r²SCAN+SOC run on Cu3V (Pm-3m, #221) finished: near-Fermi-level density of states (DOS, window half-width ≈ 0.2 eV) = 0.508 states/eV per atom, largest single-site spin moment (m_max) = 2.353 Bohr magnetons, largest orbital moment magnitude on any atom = 0.012 Bohr magnetons
PBEsol run on Sn3SiGe4 (Amm2), +0.5% biaxial strain in the (100) plane finished: near-Fermi-level density of states (DOS, window half-width ≈ 0.2 eV) = 0.086 states/eV per atom, energy difference ΔE with respect to the unstrained lattice = 0.446 meV per atom, mean in-plane stress (negative in compression) = 0.541 GPa
PBEsol run on SnGa2AgSr (Imm2, #44) finished: near-Fermi-level density of states (DOS, window half-width ≈ 0.2 eV) = 0.320 states/eV per atom, direction-averaged Drude plasma frequency = 4.954 eV, product of resistivity and electron mean free path, averaged over directions = 16.96 10⁻¹⁶ Ω m²
r2SCAN run on SnInCu (F-43m, #216) finished: near-Fermi-level density of states (DOS, window half-width ≈ 0.2 eV) = 0.342 states/eV per atom, mean magnitude of the group velocity on the Fermi surface = 11.85 10⁵ m/s, G_H = 26.95 GPa, isotropic Young's modulus in the Voigt–Reuss–Hill (VRH) scheme = 72.03 GPa, second-order elastic constant C11 = 114.1 GPa, second-order elastic constant C12 = 53.13 GPa